First-principles data

aqueous-phase scission of the germanium–silicon bond in Ge(OH)3-SiH3 (a molecular model for SiGe) by the HF2⁻ ion, 3 further explicit waters, etchant at 1 mol/L, associative path
functional: ωB97M-V/SMD//B3LYP-D4
remark: this method missed its lab check
E_elec(PC) rel. to isolated reactants: -60.8 kJ mol⁻¹

the aqueous cleavage of the Ge-Cl bond of Ge(OH)3-Cl by acid hydrolysis with H3O⁺, 3 further explicit waters, etchant at 1 mol/L, associative path
functional: ωB97M-V/SMD//B3LYP-D4
remark: this method missed its lab check; probably too high, as the hydronium must stay beside the bond
E_elec(PC) rel. to isolated reactants: -23.9 kJ mol⁻¹

aqueous cleavage of the Si-O bond of Si(OH)3-OB(OH)3⁻ (a cluster model of borosilicate glass) by water, 3 further explicit waters, in pure water, associative path
functional: ωB97M-V/SMD//B3LYP-D4
remark: this method missed its lab check
E_elec(PC) rel. to isolated reactants: -51.7 kJ mol⁻¹

water-induced Ge–Ge bond scission in the Ge(OH)3-GeH3 cluster model of germanium in aqueous solution, 3 further explicit waters, in pure water, associative path
functional: ωB97M-V/SMD//B3LYP-D4
remark: this method missed its lab check
E_elec(PC) rel. to isolated reactants: -25.0 kJ mol⁻¹